{"compound": "Ti5Fe7O18", "space_group": "P1, No. 1", "system": "(001)-oriented surface, on: anion", "method": "r2SCAN+U", "adsorption energy of H on an anion [eV]": -1.00}
{"compound": "double perovskite strontium nickel molybdate", "space_group": "I4/m, No. 87", "system": "(101)-oriented surface", "method": "r2SCAN+U", "adsorption energy of H on an anion [eV]": -0.72}
{"compound": "ordered BaHf0.125Ti0.875O3", "space_group": "I4mm, No. 107", "system": "(100)-oriented surface, on: anion", "method": "r2SCAN+U", "adsorption energy of H on an anion [eV]": 0.39}
{"compound": "9R-barium manganese trioxide", "system": "(10-11)-oriented surface", "method": "r2SCAN+U", "adsorption energy of H on an anion [eV]": -1.27}
{"compound": "Fe15Ge8O36", "space_group": "P-1, No. 2", "system": "(101)-oriented surface", "method": "r2SCAN+U", "adsorption energy of H on an anion [eV]": -1.62}
{"compound": "copper(II) metavanadate", "space_group": "P-1, No. 2", "system": "(101)-oriented surface", "method": "r²SCAN", "adsorption energy of H on an anion [eV]": -0.69}
{"compound": "scandium orthovanadate", "space_group": "P2/c, No. 13", "system": "(010)-oriented surface, on: anion, u: V 3", "method": "r2SCAN+U with 3 eV on V", "adsorption energy of H on an anion [eV]": -1.25}
{"compound": "V4CaO9", "space_group": "P4/n, No. 85", "system": "(001)-oriented surface", "method": "r2SCAN+U", "adsorption energy of H on an anion [eV]": 0.07}
{"compound": "Li2CoW2O8", "space_group": "P-1", "system": "(001) surface", "method": "r2SCAN+U", "adsorption energy of H on an anion [eV]": 0.14}
{"compound": "beta-HfMo2O8", "space_group": "C2/c", "system": "(110) surface", "method": "r²SCAN", "adsorption energy of H on an anion [eV]": -0.22}
{"compound": "BiSr2SbO6", "space_group": "R-3, No. 148", "system": "(11-20)-oriented surface, on: anion", "method": "r²SCAN", "adsorption energy of H on an anion [eV]": -0.14}
{"compound": "V4Cr2O13", "space_group": "P2_1/c, No. 14", "system": "(110)-oriented surface", "method": "r2SCAN+U", "adsorption energy of H on an anion [eV]": -0.94}
{"compound": "MoYO3", "space_group": "Pnma, No. 62", "system": "(121)-oriented surface", "method": "r2SCAN+U", "adsorption energy of H on an anion [eV]": -0.53}
{"compound": "lithium lanthanum double tungstate", "space_group": "P-1, No. 2", "system": "(100)-oriented surface, on: anion", "method": "r²SCAN", "adsorption energy of H on an anion [eV]": 0.69}
{"compound": "V2Mg4O9", "space_group": "P-3c1, No. 165", "system": "(0001)-oriented surface, on: anion", "method": "r2SCAN+U", "adsorption energy of H on an anion [eV]": -0.81}
{"compound": "TiMn2O6", "space_group": "P-31m, No. 162", "system": "(0001)-oriented surface", "method": "r²SCAN", "adsorption energy of H on an anion [eV]": -1.00}